Within DFT-r2SCAN, Fe5Pd6Pt [Immm] is found to have a plasma frequency of 5.03 eV, a rms Fermi velocity of 4.79 ×10⁵ m/s, a resistivity times mean free path of 12.9 ×10⁻¹⁶ Ω m², a lowest plasma frequency of 4.92 eV, a highest plasma frequency of 5.15 eV and a resistivity times mean free path along best axis of 10.7 ×10⁻¹⁶ Ω m².
trigonal CuI [P3m1] was studied in r2SCAN+rVV10, where its distance to the next valence band equals 0.00 eV.
orthorhombic BaPb<sub>2</sub>HgF<sub>8</sub> [Pmmm] was studied in r2SCAN shifted to the HSE06 gap, where its refractive index at 589 nm (along a) equals 1.75, its refractive index at 589 nm (along b) equals 1.76 and its refractive index at 589 nm (along c) equals 1.76.
tetragonal BaPbCd<sub>2</sub>F<sub>8</sub> [I-4m2] was studied in DFT-r2SCAN, where its electron density of states mass equals 3.0 m_e, its effective density of conduction states at 300 K equals 1.3e+20 per cm³, its distance to the next conduction band equals 1.48 eV, its hole mass equals 2.5 m_e, its hole density of states mass equals 5.1 m_e and its effective density of valence states at 300 K equals 2.9e+20 per cm³.
Within DFT-HSE06, monoclinic Fe<sub>6</sub>O<sub>7</sub>F<sub>5</sub> [C2] is found to have a calculated least direct gap of 2.03 eV.
hexagonal Eu(OH)<sub>3</sub> was studied in r2SCAN shifted to the HSE06 gap, where its onset of direct absorption at 1 per μm equals 3.37 eV, its calculated onset above band gap equals 0.08 eV, its onset of direct absorption at 10 per μm equals 3.47 eV, its direct absorption at 589 nm equals 0.00 per μm and its efficiency of an ideal solar cell 0.5 μm thick by direct absorption equals 1.8 %.
Within r2SCAN+rVV10 shifted to the HSE06 gap, orthorhombic C<sub>4</sub>H<sub>5</sub>BK<sub>2</sub>O<sub>7</sub> [P2<sub>1</sub>2<sub>1</sub>2<sub>1</sub>] is found to have an onset of direct absorption at 1 per μm of 5.34 eV, a calculated onset above band gap of 0.01 eV, an onset of direct absorption at 10 per μm of 5.34 eV, a direct absorption at 589 nm of 0.00 per μm and an efficiency of an ideal solar cell 0.5 μm thick by direct absorption of 0.0 %.
hexagonal ScPd<sub>2</sub>Al<sub>3</sub> [P6/mmm] was studied in DFT-r2SCAN, where its interband ε2 (3 eV) equals 14 and its interband ε2 (5 eV) equals 7.0.
La2Pd3AuSn2 [P3m1] was studied in DFT-r2SCAN, where its mean interband ε2 from 800 to 2500 nm equals 26.
Within DFT-r2SCAN, tetragonal Ti<sub>2</sub>SiSb<sub>3</sub> [P-4m2] is found to have a permittivity at 633 nm (ε1) of 19 and a permittivity at 633 nm (ε2) of 37.
Mg2Cu3P [P63/mmc] was studied in DFT-r2SCAN, where its interband ε2 (0.5 eV) equals 46, its interband ε2 (0.75 eV) equals 44, its interband ε2 (1 eV) equals 43, its interband ε2 (1.25 eV) equals 28, its interband ε2 (1.5 eV) equals 25 and its interband ε2 (2 eV) equals 20.
monoclinic FeNbS<sub>5</sub> [P2<sub>1</sub>/m] was studied in r2SCAN+rVV10, where its net magnetic moment equals 0.00 μB per atom.
Within DFT-r2SCAN, monoclinic Ca<sub>2</sub>Mn<sub>2</sub>Si<sub>2</sub>C [C2/m] is found to have a nearest neighbours (Mn–C) of 1.84 Å, a nearest neighbours (Mn–Si) of 2.42 Å and a nearest neighbours (Ca–C) of 2.67 Å.
Within DFT-r2SCAN, cubic TiMnRuSb [F-43m] is found to have an electrons per atom (filled shells, Sb 5s) of 1.4, a band centre from the valence band top (filled shells, Sb 5s) of -11.53 eV, an electrons per atom (filled shells, Sb 5p) of 3.4 and a band centre from the valence band top (filled shells, Sb 5p) of -5.34 eV.
Within DFT-r2SCAN, Ir-193 Moessbauer spectrometry of tetragonal ZrRhIrIn [I-4m2] is found to have an isomer shift against Ir metal (Ir) of 0.08 mm/s.
Sr3NiGe2O8 [P-3m1] was studied in r2SCAN+U, where its electron mass (in the ab plane) equals 3.8 m_e.
Within DFT-r2SCAN, orthorhombic Eu<sub>5</sub>(BO<sub>3</sub>)<sub>3</sub>F [Pnma] is found to have an electron mass (along a) of 0.60 m_e, an electron mass (along b) of 0.67 m_e and an electron mass (along c) of 0.80 m_e.
orthorhombic Mg<sub>3</sub>Ir<sub>8</sub>B<sub>6</sub> [Fmmm] was studied in DFT-r2SCAN, where its calculated band gap with spin-orbit coupling equals 0.00 eV.
tetragonal Pa<sub>6</sub>CCl<sub>15</sub> [I4mm] was studied in r2SCAN+rVV10, where its electron mass (in the ab plane) equals 19 m_e and its electron mass (along c) equals 29 m_e.
triclinic C<sub>14</sub>H<sub>17</sub>Cl<sub>3</sub>CuN<sub>2</sub>O<sub>2</sub> [P-1] was studied in r2SCAN+rVV10, where its electrons per atom (filled shells, C 2p) equals 2.7, its band centre from the valence band top (filled shells, C 2p) equals -5.23 eV, its electrons per atom (filled shells, O 2p) equals 4.7, its band centre from the valence band top (filled shells, O 2p) equals -4.78 eV, its electrons per atom (filled shells, Cl 3p) equals 5.1 and its band centre from the valence band top (filled shells, Cl 3p) equals -4.01 eV.
C4H7N2O3PZn [P212121] was studied in r2SCAN+rVV10, where its calculated least direct gap equals 5.11 eV.
Within DFT-r2SCAN, orthorhombic Mn<sub>2</sub>Pt<sub>5</sub>Ga [Pbam] is found to have a bulk modulus of 206 GPa.
Within DFT-r2SCAN, orthorhombic IrZn<sub>3</sub> [Pmmn] is found to have a plasma frequency of 5.20 eV, a rms Fermi velocity of 6.58 ×10⁵ m/s, a resistivity times mean free path of 12.6 ×10⁻¹⁶ Ω m², a lowest plasma frequency of 4.28 eV, a highest plasma frequency of 6.34 eV and a resistivity times mean free path along best axis of 8.98 ×10⁻¹⁶ Ω m².
Within r2SCAN shifted to the HSE06 gap, GaAsO4 [I41md] is found to have a refractive index at 589 nm (across c) of 2.03 and a refractive index at 589 nm (along c) of 2.07.
tetragonal Y<sub>8</sub>SnGe<sub>5</sub> [I-4] was studied in DFT-r2SCAN, where its states at Fermi level with spin-orbit coupling equals 0.06 per eV per atom.
Within r2SCAN+U, rhombohedral TiMo(PO<sub>4</sub>)<sub>3</sub> [R3c] is found to have a net magnetic moment of 0.00 μB per atom.
orthorhombic Nb<sub>12</sub>CuSn<sub>3</sub> [Pmmm] was studied in DFT-r2SCAN, where its plasma frequency equals 2.60 eV, its rms Fermi velocity equals 1.96 ×10⁵ m/s, its resistivity times mean free path equals 15.5 ×10⁻¹⁶ Ω m², its lowest plasma frequency equals 2.44 eV, its highest plasma frequency equals 2.79 eV and its resistivity times mean free path along best axis equals 14.1 ×10⁻¹⁶ Ω m².
triclinic In<sub>3</sub>Ga<sub>4</sub>Sn<sub>2</sub> [P-1] was studied in DFT-r2SCAN, where its colour CIELAB (L*) equals 92, its colour CIELAB (a*) equals 0.00, its colour CIELAB (b*) equals -1 and its colour CIELAB (C*) equals 1.
Within r2SCAN+rVV10, Cs2Y2NpSe6 [C2/m] is found to have an electron density of states mass of 7.5 m_e, an effective density of conduction states at 300 K of 5.1e+20 per cm³, a distance to the next conduction band of its spin of 0.00 eV, a hole mass of 5.6 m_e, a hole density of states mass of 7.9 m_e and an effective density of valence states at 300 K of 5.6e+20 per cm³.
trigonal MgHfPt<sub>2</sub>Al<sub>2</sub> [P-3m1] was studied in DFT-r2SCAN, where its states at the Fermi level equals 0.41 per eV per atom.
Within DFT-r2SCAN, Ni15Cu4Ge [P4/mmm] is found to have an electrons per atom (filled shells, Ge 4p) of 3.1 and a band centre from the Fermi level (filled shells, Ge 4p) of -5.03 eV.
tetragonal MgMnPt<sub>6</sub> [P4/mmm] was studied in DFT-r2SCAN, where its states at Fermi level with spin-orbit coupling equals 0.75 per eV per atom and its cohesive energy with spin-orbit coupling equals 5.02 eV/atom.